When the reaction CH3OH* → CH3* + OH* on Ir(211) precovered with 1.6 acac per nm² (1.82 nm² cell, acac: acetylacetonate) is calculated with optB88-vdW//rev-vdW-DF2 (remark: the same calculation in rev-vdW-DF2 missed its lab check on clean surfaces' barriers; the layer has a lower arrangement that the search missed; the barrier may be too high, as the path starts above the reactants' lowest state; the search may have missed a lower arrangement of the layer; the clean surface's cell may differ in width), the energy of the transition state less that on the clean surface, both relative to the gas is 0.17 eV.
When the reaction MoCp2Cl2* → Mo(cyclo[CCHCHCHCH])CpCl2* + H* on Mo(110) precovered with 14.3 Zn per nm² (supercell area of 1.75 nm²) is calculated with RPBE//rev-vdW-DF2 (remark: the barrier may be too high, as the path starts above the reactants' lowest state; it binds differently on the clean surface), the energy of the transition state less that on the clean surface, both relative to the gas is 1.99 eV.
We ran r²SCAN+rVV10//rev-vdW-DF2 on the reaction Rh(C2H4)2(acac)* → Rh(C2H4)2* + acac* on Rh(111) precovered with 11.4 Al per nm² (1.57 nm² cell, acac: acetylacetonate) (remark: the same calculation in rev-vdW-DF2 missed its lab check on clean surfaces' barriers; the layer has a lower arrangement that the search missed; the surface itself rearranges; the search may have missed a lower arrangement of the layer; the slab's lower magnetic state isn't used; the clean surface's value is doubtful; it binds differently on the clean surface) and found that its energy of the transition state less that on the clean surface, both relative to the gas is -2.06 eV.
We ran r²SCAN+rVV10//rev-vdW-DF2 on the reaction Ru(cymene)(chd)* + O* → Ru(cyclo[CH2CHCHCHCHCH])(cymene)* + OH* on Ru(10-15) precovered with 5.9 O per nm² (1.69 nm² cell, chd: 1,3-cyclohexadiene, cymene: p-cymene) (remark: the same calculation in rev-vdW-DF2 missed its lab check on clean surfaces' barriers; the barrier may be far too high, as the path may not begin at the reactant's lowest pose; the layer rearranges into a higher form than its reference, and a lower one may exist; the search may have missed a lower arrangement of the layer; the clean surface's cell may differ in width) and found that its energy of the transition state less that on the clean surface, both relative to the gas is 3.55 eV.
When the SiH4* → SiH3* + H* step on Co/Si-terminated CoSi(100) carrying 2.6 preadsorbed acetylacetonate (acac) ligands per nm² (1.56 nm² cell, acac: acetylacetonate) is calculated with RPBE//rev-vdW-DF2 (remark: the barrier may be too high, as the path starts above the reactants' lowest state; the clean surface's cell may differ in width; the clean surface's value is doubtful), the energy of the transition state less that on the clean surface, both relative to the gas is 0.69 eV.
When SiH3Cl* → SiH2Cl* + H* on the Si-terminated tetragonal WSi2(112) surface with 4.8 CH3/nm² preadsorbed (supercell area of 1.24 nm²) is calculated with optB88-vdW//rev-vdW-DF2 (remark: the same calculation in rev-vdW-DF2 missed its lab check on clean surfaces' barriers; the surface itself rearranges; the layer rearranges into a higher form than its reference, and a lower one may exist; the clean surface's value is doubtful; it binds differently on the clean surface), the energy of the transition state less that on the clean surface, both relative to the gas is 1.05 eV.
When the reaction Nb(CH3)3Cl2* → Nb(CH3)3Cl* + Cl* on Si-terminated NbSi2(10-12) precovered with 5.2 I per nm² (1.53 nm² cell) is calculated with r²SCAN+rVV10//rev-vdW-DF2 (remark: the same calculation in rev-vdW-DF2 missed its lab check on clean surfaces' barriers; the surface itself rearranges; the layer rearranges into a higher form than its reference, and a lower one may exist; it binds differently on the clean surface), the energy of the transition state less that on the clean surface, both relative to the gas is 2.68 eV.